low-density amorphous InGaZnO<sub>4</sub> (5.24 g/cm³), In atom (with a share of the trapped electrons; neighbours O at 2.06, 2.11 and 2.13 Å; nearest metal In at 2.86 Å; 5.0 Å from the defect) at interstitial H (charge -1; as a hydroxyl; nearest metals Zn at 2.4 Å, In at 2.6 Å, In at 3.0 Å, Ga at 3.2 Å and Ga at 3.2 Å); r²SCAN (remark: a learned potential made the glass; metals trap two of the electrons, and in HSE06 such forms are almost never as stable as charge +1; includes a lasting rearrangement of the glass); s-electron gain inside the atomic sphere vs. the same atom with no defect: 0.06
non-crystalline In–Ga–Zn oxide with [In]:[Ga]:[Zn] = 1:3:2, Ga atom (with a share of the trapped electrons; neighbours O at 1.89, 1.91, 2.04 and 2.10 Å; nearest metal Ga at 2.45 Å; 2.42 Å from the defect) at interstitial H (charge -1; as a hydroxyl; nearest metals Ga at 2.4 Å, Zn at 2.7 Å, Ga at 2.9 Å, In at 3.1 Å and In at 3.2 Å); r²SCAN (remark: a learned potential made the glass; metals trap two of the electrons, and in HSE06 such forms are almost never as stable as charge +1; includes a lasting rearrangement of the glass); s-electron gain inside the atomic sphere vs. the same atom with no defect: 0.06
non-crystalline In–Ga–Zn oxide with [In]:[Ga]:[Zn] = 4:2:3, Zn atom (with a share of the trapped electrons; neighbours O at 1.98, 2.04 and 2.06 Å; nearest metal In at 2.61 Å; 3.67 Å from the defect) at an O vacancy holding one H (charge -1; as H on metal; the missing O was bonded to 3 In and 1 Zn; nearest metals In at 2.2 Å, In at 2.2 Å, Zn at 2.3 Å, In at 2.3 Å and Ga at 3.2 Å); r²SCAN (remark: a learned potential made the glass; it may ionize in a larger cell; metals trap two of the electrons, and in HSE06 such forms are almost never as stable as charge +1); s-electron gain inside the atomic sphere vs. the same atom with no defect: 0.08
non-crystalline In–Ga–Zn oxide with [In]:[Ga]:[Zn] = 2:1:1, In atom (with a share of the trapped electrons; neighbours O at 2.09, 2.17, 2.18, 2.21 and 2.42 Å; nearest metal Ga at 2.80 Å; 2.01 Å from the defect) at an O vacancy (charge 0; the missing O was bonded to 2 In, 1 Ga and 1 Zn; nearest metals Ga at 1.7 Å, In at 2.0 Å, In at 2.2 Å, Zn at 2.2 Å and Zn at 3.1 Å); r²SCAN (remark: a learned potential made the glass; it may ionize in a larger cell); s-electron gain inside the atomic sphere vs. the same atom with no defect: 0.06